Formula  Symmetry  Theory  Minimum optical phonon frequency ω_min at the Γ point (imaginary modes negative) [1/cm]
trigonal Sn₆GeSi₅  P3m1  PET-MAD-S 1.6 (machine-learned potential)  27.71